r2SCAN meta-GGA predicts that the (001) surface of Cu3NiO6 in P2/m (slab: large) has an adsorption energy of OOH by r2SCAN of 4.23 eV.